La2Ir2AsPO2 in P4mm was studied in DFT-r2SCAN, where its number of 5d electrons per lanthanum atom in filled states equals 1.4, its lanthanum 5d band centre (filled states only, Fermi level at zero) equals -4.58 eV, its number of 4f electrons per lanthanum atom in filled states equals 0.2, its lanthanum 4f band centre (filled states only, Fermi level at zero) equals -3.60 eV, its number of 5d electrons per iridium atom in filled states equals 7.8 and its iridium 5d band centre (filled states only, Fermi level at zero) equals -4.04 eV.
Within DFT-r2SCAN, the sodium silver ruthenium fluoride NaAgRuF6 in P-31c, no. 163 is found to have a number of 4d electrons per silver atom in filled states of 9.9, an occupied Ag 4d band centre relative to the VBM of -1.65 eV, a number of 4d electrons per ruthenium atom in filled states of 5.6, an occupied Ru 4d band centre relative to the VBM of -4.21 eV, a number of 2p electrons per fluorine atom in filled states of 5.6 and an occupied F 2p band centre relative to the VBM of -5.14 eV.
the Au-Pt-In compound Au2PtIn in I-4m2, no. 119 was studied in DFT-r2SCAN, where its number of 5p electrons per indium atom in filled states equals 2.3 and its indium 5p band centre (filled states only, Fermi level at zero) equals -4.56 eV.
the Y-Zn-In compound Y2Zn7In in P-4m2, no. 115 was studied in DFT-r2SCAN, where its number of 5p electrons per indium atom in filled states equals 3.3 and its indium 5p band centre (filled states only, Fermi level at zero) equals -2.97 eV.
Within DFT-r2SCAN, the magnesium nickel boride MgNiB4 in Pbam, no. 55 is found to have a number of 3d electrons per nickel atom in filled states of 8.6, a nickel 3d band centre (filled states only, Fermi level at zero) of -3.18 eV, a number of 2p electrons per boron atom in filled states of 2.8 and a boron 2p band centre (filled states only, Fermi level at zero) of -4.88 eV.
the lanthanum yttrium tin carbide La2YSnC in P4/mmm, no. 123 was studied in DFT-r2SCAN, where its number of 5p electrons per tin atom in filled states equals 3.1, its tin 5p band centre (filled states only, Fermi level at zero) equals -1.95 eV, its number of 2p electrons per carbon atom in filled states equals 3.2 and its carbon 2p band centre (filled states only, Fermi level at zero) equals -2.08 eV.
the Ca-Tl compound Ca3Tl in Fm-3m, no. 225 was studied in DFT-r2SCAN, where its number of 6s electrons per thallium atom in filled states equals 1.7, its thallium 6s band centre (filled states only, Fermi level at zero) equals -6.69 eV, its number of 6p electrons per thallium atom in filled states equals 3.9 and its thallium 6p band centre (filled states only, Fermi level at zero) equals -1.54 eV.
the manganese telluride Mn3Te4 in C2/m, no. 12 was studied in DFT-r2SCAN, where its number of 3d electrons per manganese atom in filled states equals 5.4, its manganese 3d band centre (filled states only, Fermi level at zero) equals -3.80 eV, its number of 5s electrons per tellurium atom in filled states equals 1.9, its tellurium 5s band centre (filled states only, Fermi level at zero) equals -11.43 eV, its number of 5p electrons per tellurium atom in filled states equals 4.7 and its tellurium 5p band centre (filled states only, Fermi level at zero) equals -3.00 eV.
Ca4Pd3Au in Pmm2 was studied in DFT-r2SCAN, where its number of 4d electrons per palladium atom in filled states equals 9.7, its palladium 4d band centre (filled states only, Fermi level at zero) equals -2.68 eV, its number of 5d electrons per gold atom in filled states equals 9.8 and its gold 5d band centre (filled states only, Fermi level at zero) equals -5.00 eV.
Ba2La2CoTe2O12 in R-3, no. 148 was studied in r2SCAN+U, where its number of 2p electrons per oxygen atom in filled states equals 5.0 and its occupied O 2p band centre relative to the VBM equals -2.38 eV.
Within DFT-r2SCAN, the Mg-Hf-Ir-Cu compound MgHfIrCu in F-43m, no. 216 is found to have a number of 5d electrons per hafnium atom in filled states of 3.3, a hafnium 5d band centre (filled states only, Fermi level at zero) of -2.92 eV, a number of 5d electrons per iridium atom in filled states of 8.2, an iridium 5d band centre (filled states only, Fermi level at zero) of -3.04 eV, a number of 3d electrons per copper atom in filled states of 9.7 and a copper 3d band centre (filled states only, Fermi level at zero) of -3.49 eV.
Within r2SCAN+rVV10, LaIn3Bi2 in C2/c is found to have a number of 5p electrons per indium atom in filled states of 1.7, a number of 6s electrons per bismuth atom in filled states of 1.7, a bismuth 6s band centre (filled states only, Fermi level at zero) of -10.84 eV, a number of 6p electrons per bismuth atom in filled states of 3.2 and a bismuth 6p band centre (filled states only, Fermi level at zero) of -2.77 eV.